AsSe4SF in P1 | rVV10 | formation energy per atom: -0.36 eV/atom
GaOsNbCa in F-43m | r2SCAN | formation energy per atom: -0.10 eV/atom